* monoclinic La₆Ge₂SbSe₃ (#12): r2SCAN+rVV10 shear modulus 37.8 GPa, Young's modulus 94.9 GPa, Poisson ratio 0.25, density 6.10 g/cm³, hydrostatic bulk modulus 64.2 GPa, universal anisotropy index 1.2
* tetragonal Sr₂LaCu₃O₆ (#123): r²SCAN shear modulus 44.0 GPa, Young's modulus 117 GPa, Poisson ratio 0.33, density 5.80 g/cm³, hydrostatic bulk modulus 114 GPa, universal anisotropy index 2.1
* tetragonal Cu₂ZnO₄ (#88): r²SCAN shear modulus 56.3 GPa, Young's modulus 150 GPa, Poisson ratio 0.33, density 6.30 g/cm³, hydrostatic bulk modulus 146 GPa, universal anisotropy index 0.95
* Sr2Pd2Zn15 (R-3m): r²SCAN shear modulus 39.7 GPa, Young's modulus 102 GPa, Poisson ratio 0.28, density 7.27 g/cm³, hydrostatic bulk modulus 78.1 GPa, universal anisotropy index 0.22
* tetragonal Mn₅GeB₂ (#140): r²SCAN shear modulus 111 GPa, Young's modulus 257 GPa, Poisson ratio 0.16, density 7.15 g/cm³, hydrostatic bulk modulus 122 GPa, universal anisotropy index 0.59
* tetragonal V₅W₂Cr (#139): r²SCAN shear modulus 64.0 GPa, Young's modulus 174 GPa, Poisson ratio 0.36, density 10.2 g/cm³, hydrostatic bulk modulus 207 GPa, universal anisotropy index 0.55
* tetragonal MoCo₂Ru (#123): r²SCAN shear modulus 132 GPa, Young's modulus 330 GPa, Poisson ratio 0.25, density 10.4 g/cm³, hydrostatic bulk modulus 220 GPa, universal anisotropy index 0.60
* tetragonal TiCrAl₆ (#123): r²SCAN shear modulus 93.2 GPa, Young's modulus 218 GPa, Poisson ratio 0.17, density 3.59 g/cm³, hydrostatic bulk modulus 110 GPa, universal anisotropy index 0.37